DFT results

We ran r2SCAN meta-GGA on an unsupported (100) film with a thickness of 1.16 nm, made of cubic iridium (Fm-3m, No. 225) (6 atomic layers, with 6.7 N atoms/nm² adsorbed in an ordered layer on the top face, 300 K, current along [001]) (remark: not checked against measurements; the adsorbed layer is unstable against desorbing as molecules) and found that its Sharvin conductance per unit width is 20.1 G₀/nm, its G_ballistic/A is 1.35 ×10¹⁵ S/m², its ballistic conductance per unit area relative to bulk is 0.668, its relative conductivity σ/σ_bulk (constant-τ approximation, same τ for both) is 0.407 and its ballistic conductance relative to the clean film along the same crystal direction is 0.779.
When an unsupported (0001) film with a thickness of 2.35 nm, made of hexagonal elemental ruthenium (P6_3/mmc, No. 194) (11 atomic layers, 300 K, current along [1-100]) is calculated with RPBE on rescaled r2SCAN geometries (remark: not checked against measurements), the ballistic conductance per width G/W at -0.2 eV relative to the Fermi level is 43.5 G₀/nm, the ballistic conductance per width G/W at -0.1 eV relative to the Fermi level is 43.4 G₀/nm, the ballistic conductance per width G/W at +0.1 eV relative to the Fermi level is 47.5 G₀/nm and the ballistic conductance per width G/W at +0.2 eV relative to the Fermi level is 47.1 G₀/nm.